## InGaZnO4 (space group P2/m), (W_In + O_i) complex, cation-ordered structure, In site coordinated by 6 O, average distance 2.19 Å, total magnetic moment 0 μB for q = +3 and 1 μB for q = +2, metastable configuration for q = +3
DD-r2SCAN results
remark: a lower electronic state was found; one charge is never the lowest (negative U); such barriers missed their lab check, and real ones can be far lower
classical electron capture barrier at charge +3 from the configuration coordinate diagram: 0.17 eV
hole capture barrier Eb (classical, CCD, initial charge state q = +2): 0.19 eV